Computed values

With PBEsol, we obtain for GaPb₂SbO₆ (P4/mmm) ([110] axis strained uniaxially by +2.25%) an E_strain of 4.630 meV atom⁻¹ and a σ (uniaxial, tension positive) of 5.426 GPa.
With rigid-ion Morse (force field), we obtain for ordered Mg₀.₅Zn₀.₅O (R3̄m) ([11̄00] axis strained uniaxially by -0.8%) an E_strain of 0.511 meV atom⁻¹ and a σ (uniaxial, tension positive) of -2.204 GPa.
Calculations on FeCuBaYO₅ (P4mm) (under biaxial strain of -2.4% in the (001) plane) with CHGNet 0.3.0 (machine-learned potential) yield an E_strain of 12.48 meV atom⁻¹ and a mean biaxial stress (tension positive) of -6.309 GPa.
Calculations on NiCo₃Si₈ (R3̄m) (under biaxial strain of +2% in the (0001) plane) with MACE-MPA-0 (machine-learned potential) yield an E_strain of 11.24 meV atom⁻¹ and a mean biaxial stress (tension positive) of 6.602 GPa.